| Compound | Case | Method | Remark | Result |
|---|---|---|---|---|
| free-standing (101) slab of polar orthorhombic (Pca21) HfO2 with 8 cation layers | c as the polar axis, uptake of 4 H2O per surface in a 36 Å² cell | PBEsol on r2SCAN+rVV10 geometries | not checked against measurements; it may have no barrier to the lower form; some molecules are loosely bound and turn easily; sensitive to the arrangement of H; only metastable | vacuum level difference between the polar faces (positive minus negative) -2.04 eV |
| non-crystalline SiO2 carrying 4.1 OH per nm² of surface | C atom (in a molecule with no bond to the surface; bonded to H, O and C) of intact adsorbed benzaldehyde, coverage 0.69 × 10¹⁴ cm⁻² | r2SCAN+rVV10 | one small patch, and a learned potential made the glass; the surface is metastable, as it has a lower form; at best metastable, as a reacted form is lower | C–H bond length 1.10 Å; C–O bond length 1.23 Å; d(C–C) 1.44 Å; vertical offset Δz from the highest non-H atom of the pre-adsorption surface -0.5 Å |